Simulation summary

At the PET-MAD, in a cluster expansion on structures that the potential relaxed and DFT didn't level, rhombohedral Y<sub>2</sub>Zn<sub>15</sub>Al<sub>2</sub> intermetallic (space group R-3m, No. 166) (pair: Al Zn) (remark: not scaled to DFT) shows a chemical ordering energy from a cluster expansion fitted to a machine-learning potential and rescaled to DFT of 8 meV/atom.